Computed values

DFT (r2SCAN) gives orthorhombic La4Ir3Cu [Pmm2] an elastic constant (C44) of 34.3 GPa, an elastic constant (C55) of 15.5 GPa and an elastic constant (C66) of 22.6 GPa.
DFT (r2SCAN) gives rhombohedral Zr8C4ON3 [R-3m] an elastic constant (C11) of 463 GPa, an elastic constant (C12) of 125 GPa, an elastic constant (C13) of 135 GPa, an elastic constant (C33) of 435 GPa, an elastic constant (C44) of 174 GPa and an elastic constant (C14) of -14.6 GPa.
r²SCAN + spin-orbit coupling predicts that Mg3SeS2 [Cc] has a valence spin splitting of 0.00 meV and a conduction spin splitting of 0.00 meV.
r²SCAN+rVV10 shifted to the HSE06 gap predicts that trigonal K2ThP2 [P-3m1] has a refractive index at 589 nm (across c) of 4.22 and a refractive index at 589 nm (along c) of 3.37.
DFT (r2SCAN) gives tetragonal MgIn2Al [I-4m2] an interband ε2 (3 eV) of 4.9 and an interband ε2 (5 eV) of 0.89.
r²SCAN+rVV10 predicts that orthorhombic Cs2SrInSb2 [Ibam] has a states at the Fermi level per eV per atom of its element (Sr 4d) of 0.17, a states at the Fermi level per eV per atom of its element (In 5s) of 0.43, a states at the Fermi level per eV per atom of its element (In 5p) of 0.057, a states at the Fermi level per eV per atom of its element (Sb 5s) of 0.018 and a states at the Fermi level per eV per atom of its element (Sb 5p) of 0.31.
DFT (r2SCAN) predicts that rhombohedral W2Cr3Mn [R-3m] has a sizes of spin moments (with spin-orbit coupling, Mn) of 2.50 μB.
DFT (r2SCAN) predicts that tetragonal Ca2MgAu3Al4 [P-4m2] has an interband ε2 (3 eV) of 9.9 and an interband ε2 (5 eV) of 4.8.
r²SCAN+U shifted to the HSE06 gap gives monoclinic FePuF5 [C2/c] an onset of direct absorption at 1 per μm of 4.23 eV, a calculated onset above band gap of 0.81 eV, an onset of direct absorption at 10 per μm of 6.52 eV, a direct absorption at 589 nm of 0.00 per μm and an efficiency of an ideal solar cell 0.5 μm thick by direct absorption of 0.1 %.
r²SCAN+U+rVV10 gives monoclinic KCoIrCl6 [C2] a quadrupole coupling size (Co) of 88.3 MHz and a highest NQR line (Co) of 18.9 MHz.
DFT (r2SCAN) predicts that orthorhombic Ba3Ga2N4 [Pnna] has a gap slope with pressure of 40.7 meV/GPa, a calculated gap slope with log volume of -3.22 eV, a calculated least direct gap slope with log volume of -3.87 eV and a hydrostatic bulk modulus of 79.2 GPa.
DFT (r2SCAN) gives monoclinic La4InGe [P2_1/m] a calculated band gap of 0.00 eV.